Simulation summary

crystal, space group, functional, long-wavelength limit of the optical refractive index n∞, ε∞, n(589 nm), long-wavelength refractive-index anisotropy, birefringence value (Δn) at λ = 589 nm, Abbe number Vd
TlHIF₇, "P1̄, no. 2", r2SCAN shifted to the HSE06 gap, 1.67, 2.78, 1.69, 0.088, 0.094, 36